Calculated properties

ZnCoY$_{2}$ (P4/mmm), (110) surface, 7.2 Å thick film
functional: BLYP
remark: doubtful: it includes the strain energy of another functional's geometry
surface energy: 1.00 J/m2

Ta2AgAl3 (P63/mmc), (10-10) surface, 4.5 Å film
functional: EAM (force field)
surface energy: 1.19 J/m2

Ca$_{2}$AsH (P4/nmm), (100) surface, 6.5 Å thick film
functional: r2SCAN+D3(BJ)
surface energy: 0.89 J/m2

RhCaAsF (P4/nmm), (101) surface, 10.8 Å thick film
functional: PET-MAD-S 1.6 (machine-learned potential)
surface energy: 0.87 J/m2

GaAg$_{2}$Ca (Pnma), (100) surface, 3.9 Å thick film
functional: MS-B86bl
remark: doubtful: it includes the strain energy of another functional's geometry
surface energy: 0.85 J/m2

AgPd$_{8}$ (I4/mmm), (110) surface, 11.7 Å thick film
functional: EAM (force field)
surface energy: 1.69 J/m2

WPd5Cu4 (P4/mmm), (110) surface, 5.9 Å film
functional: optB88-vdW
remark: doubtful: it includes the strain energy of another functional's geometry
surface energy: 1.88 J/m2

SnNi$_{5}$ (Cmmm), (100) surface, 7.3 Å thick film
functional: HSE
remark: doubtful: it includes the strain energy of another functional's geometry
surface energy: 1.52 J/m2

NbTi (P4/mmm), (110) surface, 14.5 Å thick film
functional: HSE12
remark: doubtful: it includes the strain energy of another functional's geometry
surface energy: 2.29 J/m2

MgYAl (P63/mmc), (10-10) surface, 13.1 Å film
functional: SOGGA
surface energy: 1.62 J/m2

GaZnSr (Imm2), (100) surface, 9.2 Å thick film
functional: HISS
remark: doubtful: it includes the strain energy of another functional's geometry
surface energy: 0.90 J/m2

ZrIrAs (P-62m), (10-10) surface, 11.4 Å film
functional: HSE
remark: doubtful: it includes the strain energy of another functional's geometry
surface energy: 1.85 J/m2

Y3AuAl3Si2 (P-62m), (10-10) surface, 12.0 Å film
functional: SevenNet-l3i5 (machine-learned potential)
surface energy: 1.13 J/m2

lutetium pyrogermanate (C2/m), (110) surface, 10.7 Å thick film
functional: r²SCAN
surface energy: 1.06 J/m2

BeZnS2 (Pmn21), (010) surface, 14.5 Å film
functional: SCAN
remark: doubtful: it includes the strain energy of another functional's geometry
surface energy: 0.64 J/m2

Cu$_{2}$SiTe$_{3}$ (Imm2), (100) surface, 6.3 Å thick film
functional: HSE
remark: doubtful: it includes the strain energy of another functional's geometry
surface energy: 0.33 J/m2